| crystal | symmetry | functional | calculated lowest direct bandgap [eV] | calculated fundamental gap including spin–orbit effects [eV] | crystal density [g/cm3] | decomposition energy (negative if stable) [meV atom⁻¹] |
|---|---|---|---|---|---|---|
| Bi3ScO6 | R-3 | hybrid DFT (HSE06) | 3.71 | 3.35 | 7.88 | 62 |